compound; symmetry; method; volume [Å³ per atom]
orthorhombic PtRu5CoTa5; Imm2, #44; DFT (PBEsol); 15.0